First-principles data

PET-OMat-S (machine-learned potential) predicts that the (112̄0) facet of trigonal Ga₃PSb₂ (P3m1) (film thickness 8.3 Å) has a surface energy of 0.41 J/m².